Compound  Case  Theory  Remark  IR intensity per cell with the field normal to the surface [km/mol]
amorphous SiO₂ surface carrying 4.1 × 10¹⁴ OH/cm²  band of the O-H stretch of hydrogen-bonded OH bonded to Si (the lower in wavenumber of 2 such; one mode per cell) at the reacting site before the step O-H* + SiMe3(NEt2) → O-SiMe2(NEt2)* + CH4, slab model with a cell area of 1.5 nm²  DFT (PBEsol)  not checked against measurements; one small patch, and a learned potential made the glass  0.1